With DFT-PBEsol, we obtain for the Cs2AgVS4 (010) surface in Fddd, No. 70 (13.9 Å film) an electron affinity of 3.50 eV.
Calculations on a F substitutional on P in hexagonal MoP (25% F) with TM yield a DOS near EF (about ±0.4 eV) of 0.524 states/eV per atom.
With DFT-PBEsol, we obtain for a neutral P-site vacancy in Ba4GeP in P4/mmm, No. 123 (24-atom cell, from the pure elements) a formation energy E_f of 3.07 eV.
Calculations on a Ga substitutional on Zn in SrCa2ZnO4 in Cmcm, No. 63 (25% Ga) with r2SCAN+rVV10 yield a calculated largest Eg near the Fermi energy of 3.315 eV and a calculated HOMO-LUMO gap of 0.000 eV.
With DFT-r2SCAN, we obtain for a Si substitutional on Al (12-fold site) in Ti2Co3Al3 in P4mm, No. 99 (1 in 12) a DOS near EF (about ±0.4 eV) of 0.574 states/eV per atom.
With r2SCAN+D3(BJ), we obtain for Al4Se3S3 in Cm, No. 8 a formation energy of -1.13 eV/atom.
With WC, we obtain for the chalcopyrite CuBSe2 (110) surface (5.6 Å film) an electron affinity of 4.30 eV.
Calculations on a S substitutional on N in Ti3InN in Cmmm, No. 65 (1 in 6) with DFT-r2SCAN yield a substitution energy E_sub of 1.78 eV.